DFT results

compound & space group & lab value & theory & result \\
\hline
Th(SeO3)2 & C2/c & - & DD-r²SCANH with spin-orbit coupling & excess of the smallest direct bandgap over the fundamental bandgap at the DD-r2SCANH level 0.02 eV \\
Ti$_{2}$SiO$_{6}$ & P$\bar{1}$ & - & r2SCAN & E$_{f}$ -3.17 eV/atom \\
MnSnF$_{6}$ & R$\bar{3}$ & - & r²SCAN+U+rVV10 & maximum magnetic moment on an individual atom 4.27 Bohr magnetons; μ$_{0M}$ 0.00 T; energy gain of the FM state over the most stable alternative spin configuration -2 meV per magnetic atom \\
AcTh$_{2}$PS$_{4}$ & Pna2$_{1}$ & - & r²SCAN+rVV10 & mass of sulfur liberated in step 1 relative to initial sample mass 1.9 % \\
BaPoO3 & P63mc & - & r2SCAN & mass density 4.97 g/cm³; formation energy with respect to competing phases 174 meV/atom; E$_{coh}$ 4.32 eV/atom \\
V3SbH & Ama2 & - & PBEsol+DMFT at 600 K with a fixed double counting, paramagnetic & DMFT gap in the paramagnetic phase 0.0 eV; DFT+DMFT mass enhancement factor 1.3; Sommerfeld constant per formula unit calculated within DMFT 8.7 mJ/(mol K²); largest DMFT instantaneous on-site magnetic moment (z component) 1.90 Bohr magnetons; largest long-lived local moment along one axis in paramagnetic DMFT 0.2 Bohr magnetons \\
TcMnAl2 & Fm-3m & - & r2SCAN & B$_{0}$ 161 GPa \\
Mg$_{2}$SnS$_{4}$ & I$\bar{4}$2m & Mg2SnS4 (orthorhombic, Pnma): band gap 2.05 eV (approximate) & DD-RSH-CAM with spin-orbit coupling & theoretical band-gap energy 4.50 eV \\
aluminum phosphate & Cc & - & r²SCAN0 & magnetic moment per atom 0.00 μ_B/atom \\
K$_{2}$CoTiO$_{4}$ & C2/m & - & r²SCAN+U & magnetic moment per atom 0.00 μ_B/atom \\
Ba2Cu2ThO6 & I4/mmm & - & r2SCAN & average volume per atom 14.6 Å³/atom \\
SrLu$_{2}$ZnO$_{5}$ & Immm & - & HSEsol & E$_{f}$ -3.00 eV/atom \\
LaPaO4 & I41/amd & - & r2SCAN & mass density 8.56 g/cm³; formation energy with respect to competing phases 36 meV/atom; E$_{coh}$ 7.56 eV/atom \\
KBaOsO4 & I4mm & - & r2SCAN & magnetic moment per atom 0.00 μ_B/atom \\
brannerite-type zinc metavanadate & - & - & r2SCAN & magnetic moment per atom 0.00 μ_B/atom \\
VReO$_{6}$ & P1 & - & r²SCAN+rVV10 & average volume per atom 12.7 Å³/atom \\